First-principles data

Sr2Rh [Fm-3m] by HSE06 → density of states within about 0.2 eV of the Fermi level 0.793 states/eV per atom, mean Fermi velocity 4.227 10⁵ m/s